Simulation summary

compound; symmetry; functional; result
Y₄Ru₂Pd; No. 166; r2SCAN meta-GGA; "nearest neighbours (Y–Ru) 2.91 Å; nearest neighbours (Y–Pd) 2.98 Å"
Ag2CmO4; C2/c; r2SCAN shifted to the HSE06 gap; "calculated onset above band gap 0.39 eV; onset of direct absorption at 10 per μm 1.86 eV; direct absorption at 589 nm 17 per μm; efficiency of an ideal solar cell 0.5 μm thick by direct absorption 22.7 %"